formula	space group	method	result
half-Heusler NbRhSn	-	r²SCAN+rVV10	calculated energy band gap 0.89 eV
orthorhombic distrontium germanide	No. 62	DFT (PBE)	ΔH_f -0.54 eV/atom
DyPt3B2	P6/mmm	DFT (PBE)	ΔH_f -0.56 eV/atom
orthorhombic KCuCo2Se3	No. 69	r2SCAN meta-GGA	mass per unit volume 4.77 g/cm³; formation energy ΔE_cp relative to the most competing phases 38 meV per atom; cohesive energy 3.63 eV/atom